Simulation summary

Sc4O (space group Cmce), neutral Sc vacancy, site 8e at 0.25 0.07 0.25, Sc-rich by r²SCAN => ΔE_f without atomic relaxation 2.30 eV, change in net magnetisation 1.8 μB
orthorhombic TaMn2B4 (space group Immm), neutral Ta vacancy, Ta-rich growth conditions by r²SCAN => ΔE_f without atomic relaxation 3.47 eV, change in net magnetisation 0.5 μB
ScRuSi (space group P-62m), neutral Ru vacancy, Ru-rich by r²SCAN => ΔE_f without atomic relaxation 3.00 eV, change in net magnetisation 0.0 μB
orthorhombic Ti4C3O (space group Cmmm), neutral C vacancy, 4e site (0.25, 0.25, 0), under C-rich conditions by r²SCAN => ΔE_f without atomic relaxation 1.70 eV, change in net magnetisation 0.0 μB
monoclinic GaNbO4 (space group C2/m), neutral Ga vacancy, Ga-rich growth conditions by r²SCAN => ΔE_f without atomic relaxation 11.58 eV, change in net magnetisation 1 μB
shandite-type Ni3Sn2S2 (space group R-3m), neutral Sn vacancy, site 3a at 0 0 0, Sn-rich by r²SCAN => ΔE_f without atomic relaxation 1.46 eV, change in net magnetisation 0.0 μB
alumotantite (AlTaO4), neutral Al vacancy, Al-rich growth conditions by r²SCAN => ΔE_f without atomic relaxation 14.21 eV, change in net magnetisation 1 μB
cubic Zr4Zn2N (space group Fd-3m), neutral Zn vacancy, Zn-rich growth conditions by r²SCAN => ΔE_f without atomic relaxation 1.97 eV, change in net magnetisation 0.0 μB